Simulation summary

tetradymite-type Sb2SeTe2, [11-20]–[0001] shear strain: +2.25%; PBE+D3(BJ); mean nearest-neighbor separation: 2.979 Å; min. Te–1NN distance: 2.978 Å; maximum first-shell bond length around tellurium: 2.990 Å
ordered ZnSn0.5Si0.5O3 [R3, rhombohedral], (0001) biaxial strain, ε_∥ = +2.4%, ε_⊥ = 0; r2SCAN meta-GGA; mean nearest-neighbor separation: 1.891 Å; min. Sn–1NN distance: 2.067 Å; maximum first-shell bond length around tin: 2.100 Å
ordered HgSe0.5Te0.5 [P-4m2, tetragonal], same cell size and shape as Cd2SeTe; DFT (PBEsol); mean nearest-neighbor separation: 2.698 Å; mean bond length between the Hg site and its 4 nearest neighbours: 2.726 Å
HfSnS2Se2, 2D form, in-plane strain: -1.6%, biaxial; DFT (PBEsol); mean nearest-neighbor separation: 2.586 Å; geometric thickness (center to center of the outermost atoms): 3.279 Å; min. Hf–1NN distance: 2.526 Å; maximum first-shell bond length around hafnium: 2.695 Å
ordered GaSbS1.5Te1.5, 2D form; DFT (PBEsol); mean nearest-neighbor separation: 2.454 Å; geometric thickness (center to center of the outermost atoms): 7.844 Å; a: 3.969 Å; length of lattice vector b: 6.413 Å; mean bond length between the Ga site and its 6 nearest neighbours: 2.810 Å
TiBiFe2O6 [R3, rhombohedral], [11-20]–[0001] shear strain: +3.38%; DFT (PBE) (remark: not the ground state); mean nearest-neighbor separation: 1.987 Å; min. Fe–1NN distance: 1.961 Å; maximum first-shell bond length around iron: 2.293 Å
BaSrZr2O6 [Pmm2], -3% uniaxial strain along [100], other dimensions held; DFT (PBEsol); mean nearest-neighbor separation: 2.180 Å; min. Sr–1NN distance: 2.679 Å; maximum first-shell bond length around strontium: 3.180 Å
alpha-Ga2O3 [R-3c, rhombohedral], ε = +2% along [0001], all other strain components zero; DFT (PBEsol); mean nearest-neighbor separation: 1.942 Å; min. Ga–1NN distance: 1.942 Å; maximum first-shell bond length around gallium: 2.094 Å
YGaAl2O6 [Cm, monoclinic], same cell size and shape as InGaAl2O6; DFT (PBEsol); mean nearest-neighbor separation: 1.850 Å; mean bond length between the Y site and its 6 nearest neighbours: 2.193 Å
PbTiCl3I3, 2D form, in-plane strain: -1.6%, biaxial; DFT (PBEsol); mean nearest-neighbor separation: 2.569 Å; geometric thickness (center to center of the outermost atoms): 3.001 Å; min. Cl–1NN distance: 2.277 Å; maximum first-shell bond length around chlorine: 2.277 Å
WMo2S6, sheet, +1.6% biaxial strain in its plane; DFT (PBEsol); mean nearest-neighbor separation: 2.403 Å; geometric thickness (center to center of the outermost atoms): 3.092 Å; min. Mo–1NN distance: 2.401 Å; maximum first-shell bond length around molybdenum: 2.413 Å
ilmenite CdSnO3 [R-3, rhombohedral], (11-20) biaxial strain, ε_∥ = +4.5%, ε_⊥ = 0; DFT (PBEsol); mean nearest-neighbor separation: 2.137 Å; min. Cd–1NN distance: 2.269 Å; maximum first-shell bond length around cadmium: 2.644 Å
TaWCo6 [P-6m2], +2.4% uniaxial strain along [11-20], other dimensions held; DFT (PBEsol); mean nearest-neighbor separation: 2.476 Å; min. Co–1NN distance: 2.425 Å; maximum first-shell bond length around cobalt: 2.756 Å
CuZnS2 [P3m1, trigonal], (0001) biaxial strain, ε_∥ = +3%, ε_⊥ = 0; DFT (PBEsol); mean nearest-neighbor separation: 2.303 Å; min. Zn–1NN distance: 2.332 Å; maximum first-shell bond length around zinc: 2.349 Å
MgNi2AgGe2 [Pmn21], +1.12% shear strain between [100] and [010]; DFT (PBE); mean nearest-neighbor separation: 2.514 Å; min. Ag–1NN distance: 2.766 Å; maximum first-shell bond length around silver: 3.526 Å
rutile GeO2 [P42/mnm], on the lattice of VO2; DFT (PBEsol); mean nearest-neighbor separation: 1.865 Å; mean bond length between the Ge site and its 6 nearest neighbours: 1.902 Å
ordered Hg0.5Zn0.5Se0.5Te0.5 [R3m, rhombohedral], same cell size and shape as CdZnSeTe; DFT (PBEsol); mean nearest-neighbor separation: 2.533 Å; mean bond length between the Hg site and its 4 nearest neighbours: 2.689 Å
InSbS4 [Cmmm, orthorhombic], same cell size and shape as InSbSe4; DFT (PBEsol); mean nearest-neighbor separation: 2.632 Å; mean bond length between the S site and its 3 nearest neighbours: 2.699 Å
HfSn2S5Se, 2D form, in-plane strain: +0.75%, biaxial; r2SCAN meta-GGA; mean nearest-neighbor separation: 2.574 Å; geometric thickness (center to center of the outermost atoms): 3.087 Å; min. Se–1NN distance: 2.665 Å; maximum first-shell bond length around selenium: 2.762 Å
Ti2O3 [R-3c, rhombohedral], same cell size and shape as V2O3; DFT (PBE); mean nearest-neighbor separation: 1.964 Å; mean bond length between the Ti site and its 6 nearest neighbours: 2.002 Å
TaWTe4, 2D form; DFT (PBE); mean nearest-neighbor separation: 2.759 Å; geometric thickness (center to center of the outermost atoms): 3.812 Å; a: 3.614 Å; length of lattice vector b: 6.263 Å; mean bond length between the Te site and its 3 nearest neighbours: 2.782 Å
MnAl [Pm-3m, cubic], [110]–[001] shear strain: +1.5%; DFT (PBEsol); mean nearest-neighbor separation: 2.507 Å; min. Mn–1NN distance: 2.507 Å; maximum first-shell bond length around manganese: 2.542 Å
GaTe [P6_3/mmc, hexagonal], same cell size and shape as GaSe; PBE+D3(BJ); mean nearest-neighbor separation: 2.477 Å; mean bond length between the Te site and its 3 nearest neighbours: 2.583 Å
NiO [P42/mmc], on the lattice of PdO; DFT (PBEsol); mean nearest-neighbor separation: 2.021 Å; mean bond length between the Ni site and its 4 nearest neighbours: 2.021 Å